Computed values

[rev-vdW-DF2] MoOBr₄/Mo(110) adsorption system (remark: this method missed its lab check; some starts fell apart, so it may be short-lived): adsorption energy E_ads (negative = bound) = -6.52 eV, reaction energy to form it from solid molybdenum and gaseous HBr, H₂O and H₂ = -7.56 eV